Calculated properties

α-cristobalite SiO2(101) with 4.9 single Si-OH groups per nm², reaction O-InMe2* + H2O → O-InMe(OH)* + CH4 (co-reactant's ligand exchange; following O-H* + InMe3 → O-InMe2* + CH4; the grafted In is bonded to one O and one OH of the surface), 1.63 nm² surface cell | RPBE//r2SCAN+rVV10 (remark: r2SCAN+rVV10 missed its lab check on barriers) | activation barrier (from the adsorbed state): 1.21 eV | transition-state energy (relative to the separated reactants): 0.82 eV | reverse barrier (from the adsorbed products): 1.66 eV
otherwise H-covered Si(001)-2×1 with unrebonded SB steps, reaction SiH2(g) → SiH2* (addition to dangling bonds; the Si atom bridges the two sites) at two neighbouring atoms of a step's edge (bare Si and bare Si), 4.73 nm² cell | r2SCAN+rVV10 (remark: this method missed its lab check on barriers; a barrierless path may exist; a spin crossing wasn't calculated; its electronic state is in doubt) | activation barrier (from the adsorbed state): 0.08 eV
otherwise H-saturated Si(001)(2×1), reaction SnH3* + H* → SnH2* + H2(g) (elimination from an adsorbed fragment; the group's H leaves with the other site's H) at neighbouring atoms of two dimers in one row (Ge-SnH3 and Ge-H), 2.36 nm² surface cell | r2SCAN+rVV10 (remark: not checked against measurements; a spin crossing wasn't calculated) | activation barrier: 1.75 eV | overall barrier (largest rise from any state to a later one, desorption included): 1.75 eV
clean Si(001)-(2×1) under +3.0% biaxial strain, reaction P (second layer) + Si (top layer) → P (top layer) + Si (second layer) (direct exchange between the top two layers; the two bonded atoms swap places directly, with no adatom or vacancy to help), 2.51 nm² surface cell | RPBE//r2SCAN+rVV10 (remark: not checked against measurements; a bare dimer is flat rather than buckled in some state; on this stretched face a flat dimer may be lower) | activation barrier: 1.28 eV
β-Si3N4(0001) surface terminated with 6.0 OH nm⁻² and 6.0 NH nm⁻², reaction Ru(acac)2(CO)2 → Ru(acac)2(CO)* + CO (Ru(acac)2(CO)2 = bis(acetylacetonato)dicarbonylruthenium), 1.50 nm² supercell | r2SCAN+rVV10 (remark: this method missed its lab check on barriers; a lower path may exist; the saddle may be that of another motion; the slab has a lower form) | activation barrier (from the adsorbed state): 2.15 eV | transition-state energy (relative to the separated reactants): 1.23 eV
amorphous HfO2 with 6.7 OH per 100 Å² of surface, reaction C4H4N* + H2O → pyrrole + OH* at a full inhibitor layer of pyrrole (bound by pyrrole + OH* → C4H4N* + H2O; 3.3 per nm²), 1.19 nm² supercell | r2SCAN+rVV10 (remark: this method missed its lab check on layers' densities and losses; a higher saddle may lie on the way; one patch of a glass that a learned potential made) | activation barrier (from the adsorbed state): 0.72 eV | transition-state energy (relative to the separated reactants): -0.39 eV